compound & system & functional & remark & result \\
\hline
amorphous InGaZnO4 of low density (4.75 g/cm³) & O atom (of a hydroxyl; neighbours Zn at 1.91 Å (which has 4 O), In at 2.26 Å (4 O); H at 0.977 Å; 0.98 Å from the defect) at interstitial H (charge -1; as a hydroxyl; nearest metals Zn at 2.3 Å, Ga at 2.3 Å, In at 2.6 Å, In at 2.8 Å and In at 2.8 Å) & LAK ΔSCF on r2SCAN geometries & a learned potential made the glass; it may ionize in a larger cell; metals trap two of the electrons, and in HSE06 such forms are almost never as stable as charge +1; includes a lasting rearrangement of the glass; without the cell's charged background, about 0.2 eV higher per unit of positive charge & O 1s BE shift vs. mean O BE of the defect-free film 0.03 eV \\
bare (-111) surface of monoclinic HfO₂ & C atom (in C4H12NSi; bonded to 3 H and Si; one of 2 alike) of reacted SiMe2(NMe2)2 (split into C4H12NSi (on Hf and O) and C2H6N (on Hf)), coverage 0.76 per nm² & r2SCAN on r2SCAN+rVV10 geometries & other products may be lower & Bader charge on C in the ground state -0.77 e; Bader charge on C in the core-hole state, including the charge of the hole -1.42 e; ΔN_Bader of the adsorbate (core-hole state minus ground state, overestimates charge transfer) 0.16; highest minus lowest initial-state C 1s core-level shift (CLS) among like atoms 0.19 eV \\